Calculated properties

Crystal & Space group & Case & Functional & Mean Fermi speed [10⁵ m/s] & ΔE vs. the undeformed cell [meV/atom] & Uniaxial stress σ (positive in tension) [GPa] \\
\hline
nickel monoselenide & P4$_2$/mmc & -1.5% uniaxial strain along [001] & DFT-r2SCAN & 2.022 & 1.598 & -2.023 \\